Cu4Sn (I4/m) / MACE-MPA-0 (machine-learned potential) / highest Γ-point phonon frequency of the simulation cell 196.0 cm-1
In2AlGaN3As (Cm) / PET-OMat-S (machine-learned potential) / highest Γ-point phonon frequency of the simulation cell 590.0 cm-1
TaNb3Co4Ge4 (P-43m) / DFT-r2SCAN / highest Γ-point phonon frequency of the simulation cell 314.6 cm-1 / excess enthalpy over a mechanical mixture of F$\bar{4}$3m NbCoGe and F$\bar{4}$3m TaCoGe -0.252 meV atom⁻¹
AsSBr (P2$_{1}$/m, #11) / r²SCAN+D3(BJ) / highest Γ-point phonon frequency of the simulation cell 352.5 cm-1
CsRbSbF5 (Amm2) / DFT-r2SCAN / highest Γ-point phonon frequency of the simulation cell 537.6 cm-1 / excess enthalpy over a mechanical mixture of Cmcm Rb$_{2}$SbF$_{5}$ and Cmcm Cs$_{2}$SbF$_{5}$ 6.005 meV atom⁻¹
Ga$_{2}$TeS$_{2}$ (I4$_{1}$md, #109) / DFT-r2SCAN / highest Γ-point phonon frequency of the simulation cell 384.4 cm-1
AgYbSb (F$\bar{4}$3m, #216) / DFT-PBEsol / highest Γ-point phonon frequency of the simulation cell 149.5 cm-1
Sb$_{2}$Se$_{3}$ (C2/m, #12) / r²SCAN+D3(BJ) / highest Γ-point phonon frequency of the simulation cell 211.8 cm-1
W$_{2}$MoB$_{6}$ (R$\bar{3}$m, #166) / DFT-PBEsol (remark: doubtful: the cells may differ in a second way, such as a distortion that only some of them made, so their differences needn't come from the stated change) / highest Γ-point phonon frequency of the simulation cell 883.4 cm-1
Al$_{2}$S$_{3}$ (I4$_{1}$md, #109) / DFT-HSE06 / highest Γ-point phonon frequency of the simulation cell 544.5 cm-1
VTi$_{2}$C$_{2}$N (C2/m, #12) / PET-OMAD-S (machine-learned potential) / highest Γ-point phonon frequency of the simulation cell 710.0 cm-1
AlAuLa$_{4}$ (P4/mmm, #123) / DFT-PBEsol (remark: doubtful: the cells may differ in a second way, such as a distortion that only some of them made, so their differences needn't come from the stated change) / highest Γ-point phonon frequency of the simulation cell 215.9 cm-1
In$_{5}$Al$_{3}$Ni$_{4}$ (P$\bar{4}$3m, #215) / DFT-HSE06 / highest Γ-point phonon frequency of the simulation cell 244.5 cm-1 / excess enthalpy over a mechanical mixture of Fm$\bar{3}$m NiIn$_{2}$ and Fm$\bar{3}$m NiAl$_{2}$ 59.39 meV atom⁻¹
AuCaSrSb (I$\bar{4}$m2, #119) / N12-SX / highest Γ-point phonon frequency of the simulation cell 196.0 cm-1 / excess enthalpy over a mechanical mixture of Fm$\bar{3}$m Sr$_{2}$AuSb and Fm$\bar{3}$m Ca$_{2}$AuSb 15.04 meV atom⁻¹
ZnLa$_{4}$ (I4/mmm, #139) / SevenNet-0 (machine-learned potential) / highest Γ-point phonon frequency of the simulation cell 94.40 cm-1
Si$_{3}$P$_{4}$ (Fd$\bar{3}$m, #227) / DFT-HSE06 / highest Γ-point phonon frequency of the simulation cell 475.8 cm-1
MgSb$_{2}$F$_{12}$ (P$\bar{1}$, #2) / r²SCAN+D3(BJ) / highest Γ-point phonon frequency of the simulation cell 710.2 cm-1
ZnMg$_{3}$Te$_{4}$ (Pmm2, #25) / DFT-PBEsol / highest Γ-point phonon frequency of the simulation cell 275.8 cm-1
InTlCaBr$_{3}$Cl (Cm, #8) / DFT-r2SCAN / highest Γ-point phonon frequency of the simulation cell 231.7 cm-1 / excess enthalpy over a mechanical mixture of Cm CaTlInBr$_{4}$ and Cm CaTlInCl$_{4}$ 6.555 meV atom⁻¹
TiZrHfSe$_{6}$ (P312, #149) / vdW-DF-C09 / highest Γ-point phonon frequency of the simulation cell 258.2 cm-1 / excess enthalpy over a mechanical mixture of P$\bar{3}$1m HfTi$_{2}$Se$_{6}$ and P$\bar{3}$1m HfZr$_{2}$Se$_{6}$ 6.794 meV atom⁻¹
Cu$_{2}$Sc$_{2}$S$_{2}$TeSe (Cm, #8) / DFT-HSE06 / highest Γ-point phonon frequency of the simulation cell 318.3 cm-1 / excess enthalpy over a mechanical mixture of C2/m ScCuSSe and C2/m ScCuSTe 11.11 meV atom⁻¹
Mg$_{2}$SrP$_{2}$ (P$\bar{3}$m1, #164) / DFT-PBEsol / highest Γ-point phonon frequency of the simulation cell 312.0 cm-1
Co$_{2}$PdPt (Cmmm, #65) / EAM (force field) / highest Γ-point phonon frequency of the simulation cell 274.9 cm-1
In$_{2}$Ag$_{2}$TiZr (P$\bar{4}$m2, #115) / PET-MAD-S 1.6 (machine-learned potential) / highest Γ-point phonon frequency of the simulation cell 212.1 cm-1 / excess enthalpy over a mechanical mixture of F$\bar{4}$3m ZrAgIn and F$\bar{4}$3m TiAgIn 10.02 meV atom⁻¹